Calculated properties

Crystal	Case	Theory	Remark	Isotropic hyperfine parameter a for In-115 [MHz]	Smallest-magnitude principal value of the ¹¹⁵In hyperfine tensor [MHz]	Middle eigenvalue of the In-115 hyperfine matrix (ordered by magnitude) [MHz]	¹¹⁵In hyperfine coupling tensor principal component (largest in magnitude) [MHz]
amorphous InGaZnO4 with a low mass density of 5.53 g cm⁻³	In atom (neighbours O at 2.08, 2.10, 2.14 and 2.24 Å; nearest metal In at 3.26 Å; 2.17 Å from the defect) at an O vacancy (charge +1; the missing O was bonded to 2 In and 2 Zn; nearest metals In at 1.9 Å, In at 2.2 Å, Zn at 2.4 Å, Zn at 3.1 Å and Zn at 3.6 Å)	HSE06 on r2SCAN geometries	not checked against measurements; a learned potential made the glass; this method's Ga and In couplings were 30 to 70% too small in two measured radicals; the isotropic part lacks core polarization; this form is never the stable one in HSE06	1087	1064	1068	1130